DFT results

Within r²SCAN, the (103) twin boundary in monoclinic HfO2 (remark: not checked against measurements; a lower structure may exist; may depend on the cell's size) is found to have a work of separation to the crystal's plain, relaxed faces of 2.79 J/m².
Within RPBE//rev-vdW-DF2, Al/Ir-terminated IrAl(110) with adsorbed CCN (remark: the same calculation in rev-vdW-DF2 missed its lab check) is found to have a formation energy (against CH4(g), NH3(g) and H2(g)) of 5.18 eV.